Calculated properties

* C12H24B2F8GdNa5O21 [R32]: r2SCAN+rVV10 ⟨V_Bader⟩(Na) 8.1 Å^3, ⟨V_Bader⟩(Gd) 13.3 Å^3, ⟨V_Bader⟩(H) 4.1 Å^3, ⟨V_Bader⟩(B) 1.0 Å^3, ⟨V_Bader⟩(C) 6.3 Å^3, ⟨V_Bader⟩(O) 16.0 Å^3
* CuCd2F6 [P42/mnm, no. 136]: r2SCAN+U ⟨V_Bader⟩(Cu) 9.0 Å^3, ⟨V_Bader⟩(Cd) 14.5 Å^3, ⟨V_Bader⟩(F) 14.3 Å^3
* LaPt2Zn [R-3m, no. 166]: r2SCAN ⟨V_Bader⟩(La) 21.1 Å^3, ⟨V_Bader⟩(Pt) 24.2 Å^3, ⟨V_Bader⟩(Zn) 13.3 Å^3
* BiInSeS2 [P21/m]: r2SCAN+rVV10 ⟨V_Bader⟩(Bi) 24.6 Å^3, ⟨V_Bader⟩(In) 18.3 Å^3, ⟨V_Bader⟩(Se) 37.8 Å^3, ⟨V_Bader⟩(S) 26.3 Å^3